At the r²SCAN level, Sn3Te4 [R-3m] (elements: metals) shows an energy of the cheapest swap of two unlike atoms of 1.14 eV. At the r²SCAN level, Ca3PdN [Pm-3m] shows an energy of the cheapest swap of two unlike atoms of 2.79 eV. At the r²SCAN level, PdSnSe [P2_13] shows an energy of the cheapest swap of two unlike atoms of 2.56 eV. At the r²SCAN level, Gd6FeSb2 [P-62m] shows an energy of the cheapest swap of two unlike atoms of 0.90 eV. According to r²SCAN, TiW8 [R-3] (elements: metals) has an energy of the cheapest swap of two unlike atoms of -0.03 eV. According to r²SCAN, TaMn2 Laves phase has an energy of the cheapest swap of two unlike atoms of 0.95 eV. At the r²SCAN level, Ca3Co2Sn7 [Cmmm] (remark: another defect is cheaper) shows an energy of the cheapest swap of two unlike atoms of 1.51 eV. According to r2SCAN+rVV10, Ba5Al2Sb6 [Pbam] (elements: metals) has an energy of the cheapest swap of two unlike atoms of 2.00 eV. At the r²SCAN level, AgCd2InSe4 [I-42m] shows an energy of the cheapest swap of two unlike atoms of 0.24 eV. At the r²SCAN level, CaPd2AsP [I4/mmm] shows an energy of the cheapest swap of two unlike atoms of 1.11 eV. At the r2SCAN+rVV10 level, Ag2CdSnSe2S2 [C2] shows an energy of the cheapest swap of two unlike atoms of 0.18 eV. According to HSE, CsAs3O8 [C2/c] has an energy of the cheapest swap of two unlike atoms of 9.90 eV. At the r2SCAN+rVV10 level, Cu2ZnIn2S5 [Cm] shows an energy of the cheapest swap of two unlike atoms of 0.02 eV. At the r²SCAN level, YFe2Ge2 [I4/mmm] shows an energy of the cheapest swap of two unlike atoms of 2.30 eV. At the r2SCAN+rVV10 level, Ba2GeSe4 [P2_1/m] shows an energy of the cheapest swap of two unlike atoms of 4.62 eV. According to r2SCAN+rVV10, HgSn3SbP [P2_1/m] has an energy of the cheapest swap of two unlike atoms of 0.27 eV. At the r²SCAN level, TiAg3 [Pmmn] shows an energy of the cheapest swap of two unlike atoms of 0.12 eV. At the r²SCAN level, Ba3Sn2 [P43212] shows an energy of the cheapest swap of two unlike atoms of 3.00 eV. According to GGA-PBEsol, YNiAl4Ge2 [R-3m] (elements: metals) has an energy of the cheapest swap of two unlike atoms of 1.58 eV. At the r²SCAN level, Ga2SnTe [I-42d] shows an energy of the cheapest swap of two unlike atoms of 0.43 eV. At the r²SCAN level, AgIn2AsSe2 [I-4m2] shows an energy of the cheapest swap of two unlike atoms of 0.53 eV. According to r²SCAN, half-Heusler MgPtSb has an energy of the cheapest swap of two unlike atoms of 1.34 eV. According to r²SCAN, Sc4Mg3Fe [P4/mmm] has an energy of the cheapest swap of two unlike atoms of 0.43 eV. At the r²SCAN level, ordered AgGaSe1.5S0.5 [C2] (elements: metals) shows an energy of the cheapest swap of two unlike atoms of 1.47 eV.